Calculated properties

Task: estimate the r2SCAN result for the (010) face of monoclinic KO₃Cl (8.4 Å film).
Answer: electron affinity (EA) 1.19 eV

When BN (cubic, F-43m) is measured, the electron affinity is -0.3 eV.
Q: What does revPBE give for the (101̄0) face of w-BN [P6₃mc] (4.4 Å film)?
A: The electron affinity (EA) is 1.10 eV.

Q: What does r²SCAN+D3(BJ) give for a sheet of AlCl3 [C2/m] (2 layers)?
A: The electron affinity (EA) is 2.05 eV.

Experimentally, GaSe (phase not stated) has an electron affinity of 3.35 eV.
Q: What does PBEsol+D3(BJ) give for a two-dimensional (2D) nanosheet of beta-GaSe [P6₃/mmc] (3 layers)?
A: The electron affinity (EA) is 3.95 eV.